Simulation summary

Calculations on Hf3NbN4 in P-6m2 with PBEsol yield a density of states within about 0.2 eV of the Fermi level of 0.350 states/eV per atom, a shear modulus (Hill average) of 168.1 GPa, a Young's modulus (Hill average) of 423.2 GPa, an elastic constant C11 of 545.2 GPa, an elastic constant C12 of 158.1 GPa and an elastic constant C13 of 165.9 GPa. Calculations on SrPt3Al2 in P6/mmm with r2SCAN yield a density of states within about 0.2 eV of the Fermi level of 0.263 states/eV per atom, a Drude plasma energy (mean over directions) of 5.725 eV, a Drude plasma energy (along c) of 8.677 eV, a resistivity times mean free path, ρλ (mean over directions) of 15.28 10⁻¹⁶ Ω m², a resistivity times mean free path, ρλ (in the basal plane) of 34.14 10⁻¹⁶ Ω m² and a resistivity times mean free path, ρλ (along c) of 7.260 10⁻¹⁶ Ω m². With HSE06, we obtain for CsF2 in I4/mmm (+1.8% shear strain between [110] and [001]) a density of states within about 0.2 eV of the Fermi level of 0.401 states/eV per atom, a mean Fermi velocity of 5.769 10⁵ m/s, an energy relative to the unstrained cell of 0.178 meV/atom and a shear stress of 0.146 GPa. With BEEF-vdW, we obtain for 1T-silicon ditelluride (+2% strain along [11-20], no Poisson relaxation) (remark: doubtful) a density of states within about 0.2 eV of the Fermi level of 0.479 states/eV per atom. With HSE06, we obtain for Co2RhAl3 in P4/mmm a density of states within about 0.2 eV of the Fermi level of 0.222 states/eV per atom, a spin polarisation near the Fermi level of 20.67 % and a largest spin moment on one atom of 0.842 μB. With AM05, we obtain for Rb2NaCaF6 in Fm-3m (at 12 GPa) (remark: doubtful: a missing or small moment may come from starting with too little spin, or none) a density of states within about 0.2 eV of the Fermi level of 1.754 states/eV per atom. With PBEsol, we obtain for Sc2HfO2 in Immm (on the lattice of Sc2HfN2) a density of states within about 0.2 eV of the Fermi level of 0.689 states/eV per atom. With PBEsol, we obtain for AgCu5 in R32 a density of states within about 0.2 eV of the Fermi level of 0.329 states/eV per atom, a Drude plasma energy (mean over directions) of 8.088 eV, a Drude plasma energy (in the basal plane) of 8.322 eV, a Drude plasma energy (along c) of 7.599 eV, a resistivity times mean free path, ρλ (mean over directions) of 7.604 10⁻¹⁶ Ω m² and a resistivity times mean free path, ρλ (in the basal plane) of 7.092 10⁻¹⁶ Ω m². With WC, we obtain for CuAl3 in Pm-3n a density of states within about 0.2 eV of the Fermi level of 0.395 states/eV per atom. Calculations on rock-salt TiN in Fm-3m with HSE06 yield a density of states within about 0.2 eV of the Fermi level of 0.329 states/eV per atom and a mean Fermi velocity of 9.116 10⁵ m/s. Calculations on NbAg4 in I4/m (under biaxial strain of -1% in the (001) plane) with r2SCAN yield a density of states within about 0.2 eV of the Fermi level of 0.864 states/eV per atom, an energy relative to the unstrained cell of 0.976 meV/atom and a mean in-plane stress, positive in tension of -1.083 GPa. With TM, we obtain for dititanium nitride in P-3m1 a density of states within about 0.2 eV of the Fermi level of 1.022 states/eV per atom and a mean Fermi velocity of 2.206 10⁵ m/s. With BEEF-vdW, we obtain for AlNiCu in P4mm a density of states within about 0.2 eV of the Fermi level of 0.517 states/eV per atom. Calculations on Sr3Ga4 in Immm with PBEsol yield a density of states within about 0.2 eV of the Fermi level of 0.679 states/eV per atom, a shear modulus (Hill average) of 23.03 GPa, a Young's modulus (Hill average) of 57.18 GPa, a Poisson's ratio (Hill average) of 0.241, a longitudinal speed of sound in a polycrystal of 3.832 km/s and a transverse speed of sound in a polycrystal of 2.238 km/s. Calculations on SnGe3 in R-3m with AM05 yield a density of states within about 0.2 eV of the Fermi level of 0.055 states/eV per atom. With HSE06, we obtain for RuPd in P-3m1 a density of states within about 0.2 eV of the Fermi level of 0.792 states/eV per atom and a mean Fermi velocity of 5.042 10⁵ m/s. Calculations on Ta3HfW2 in P4/mmm with r2SCAN yield a density of states within about 0.2 eV of the Fermi level of 0.979 states/eV per atom. Calculations on TiCu7 in Fm-3m with MS-B86bl yield a density of states within about 0.2 eV of the Fermi level of 0.674 states/eV per atom, a spin polarisation near the Fermi level of 56.75 % and a largest spin moment on one atom of 0.665 μB. With HISS, we obtain for Mg4LaGa3 in P4/mmm a density of states within about 0.2 eV of the Fermi level of 0.294 states/eV per atom. Calculations on Sc4Co in I4/m (+1% biaxial strain in the (100) plane, other dimensions held) with MS0 yield a density of states within about 0.2 eV of the Fermi level of 1.105 states/eV per atom. With r2SCAN, we obtain for MgHf2Zn in P4mm a density of states within about 0.2 eV of the Fermi level of 0.601 states/eV per atom, a mean Fermi velocity of 4.254 10⁵ m/s, a Drude plasma energy (mean over directions) of 4.163 eV, a Drude plasma energy (in the basal plane) of 4.301 eV, a Drude plasma energy (along c) of 3.871 eV and a resistivity times mean free path, ρλ (mean over directions) of 14.60 10⁻¹⁶ Ω m². Calculations on CaIr2SiPb in I4mm with vdW-DF-cx yield a density of states within about 0.2 eV of the Fermi level of 0.311 states/eV per atom. Calculations on B5N3Sb2 in Imm2 with HSE06 yield a density of states within about 0.2 eV of the Fermi level of 0.124 states/eV per atom. Calculations on GdCoSi in P4/nmm with r2SCAN yield a density of states within about 0.2 eV of the Fermi level of 0.538 states/eV per atom, a spin polarisation near the Fermi level of -12.04 % and a largest spin moment on one atom of 7.213 μB.